TiTaN₂ (I4₁/amd), palladium on the titanium site, chemically ordered alloy by r²SCAN -> Pd Bader charge 0.14 e, μ(Pd) 0 Bohr magnetons, Ω_rel 6.6 Å³, minimum Pd-N distance 2.02 Å
MoC (P6̄m2), palladium hopping between interstitial positions by r²SCAN -> Bader atomic charge of palladium in the transition-state configuration -0.37 e, magnetic moment of Pd at the transition state 0 Bohr magnetons, relaxation volume at the saddle point 21.1 Å³, d_min(Pd-C) at the TS 2.05 Å, d_min(Pd-Mo) at the TS 2.33 Å
WSi2 (I4/mmm), interstitial Pd by r²SCAN -> Pd Bader charge -2.50 e, μ(Pd) 0 Bohr magnetons, Ω_rel 25.1 Å³, minimum Pd-Si distance 2.16 Å, minimum Pd-W distance 2.66 Å
clean (111) surface of palladium, surface Pd atom (bonded to 9 Pd, and to C of the adsorbate; 0.2 Å above the adsorbate-free surface's top heavy atom; one of 2 alike) beside reacted InMe3 (split into CH3In (on Pd) and 2 × CH3 (on Pd)), areal coverage of 0.95 per square nanometer by r²SCAN on r²SCAN+rVV10 geometries (remark: other products may be lower) -> atoms-in-molecules (AIM) charge on Pd in the ground state 0.07 e, atoms-in-molecules (AIM) charge on Pd with the core vacancy present and its charge counted 0.21 e
NbC (Fm-3m), Pd migration by the interstitial mechanism by r²SCAN -> Q_Bader(Pd), lowest-energy state -0.85 e, local magnetic moment on Pd in the most stable configuration 0 Bohr magnetons, relaxation volume in the lowest-energy state 19.8 Å³, shortest Pd-C distance in the lowest-energy state 2.13 Å, shortest Pd-Nb distance in the lowest-energy state 2.47 Å